Q: What does HSE give for a neutral Se vacancy defect (next to 3 Sb) in a sheet of InSbSSe2 (supercell of 35 atoms) (remark: doubtful)?
A: The electron affinity (EA) is 4.28 eV.

Task: estimate the HSEsol result for the monoclinic Hg3S2Te(010) surface [Cc] (19.4 Å thick film).
Answer: electron affinity (EA) 5.03 eV

Task: estimate the GGA-PBEsol result for a sheet of Li2HfCl6 [R-3] (3 layers).
Answer: electron affinity (EA) 3.87 eV

Q: What does GGA-PBEsol give for the monoclinic RbGeF2Cl(010) surface [P2_1/m] (18.0 Å thick film)?
A: The electron affinity (EA) is 2.57 eV.

Q: What does r²SCAN give for the (10-11) surface of 4H-Ge [P63/mmc] (4.2 Å film, hydrogen-capped)?
A: The electron affinity (EA) is 3.06 eV.

Q: What does GGA-PBEsol give for the tetragonal SnIn2ZnSb4(100) surface [I-42m] (12.8 Å thick film)?
A: The electron affinity (EA) is 4.43 eV.

Task: estimate the HISS result for the (110) surface of CaPtH4 [Immm] (12.0 Å film).
Answer: electron affinity (EA) 3.52 eV

Q: What does GGA-PBEsol give for the (110) surface of BaCa3Se4 [P4/mmm] (12.2 Å film)?
A: The electron affinity (EA) is 2.50 eV.